{"formula": "HfGeSe₃", "sg": "Pnma", "xc": "r²SCAN+rVV10 and r²SCAN", "wavenumber ν̃ of the most intense IR line [cm-1]": 118, "intensity of the strongest IR band [km/mol]": 486, "total infrared absorption intensity [km/mol]": 1185, "wavenumber of the highest-lying longitudinal polar phonon [cm-1]": 242}